Computed values

At the PBEsol+DMFT level, the V<sub>Hf</sub><sup>×</sup> defect in Mg<sub>2</sub>Hf<sub>2</sub>Ti [I4/mmm] (25-atom cell) shows a largest screened d-shell local moment in the paramagnetic phase of 0.126 Bohr magnetons and a maximum instantaneous local moment of a d shell of 1.633 Bohr magnetons.
At the PBEsol+DMFT level, YFeIn5 [P4/mmm] shows a largest screened d-shell local moment in the paramagnetic phase of 1.348 Bohr magnetons and a maximum instantaneous local moment of a d shell of 2.111 Bohr magnetons.
At the PBEsol+DMFT level, Sb substituting for Si (site 3 of 4) in TiNi3Si4 [Pmc21] (12.5% Sb) shows a largest screened d-shell local moment in the paramagnetic phase of 0.137 Bohr magnetons and a maximum instantaneous local moment of a d shell of 1.609 Bohr magnetons.
At the PBEsol+DMFT level, the RhCo<sub>4</sub>Ga<sub>5</sub> (110) surface [P4/mmm] (4.1 Å film) shows a largest screened d-shell local moment in the paramagnetic phase of 0.754 Bohr magnetons, a maximum instantaneous local moment of a d shell of 1.530 Bohr magnetons and a quasiparticle mass enhancement of 2.415.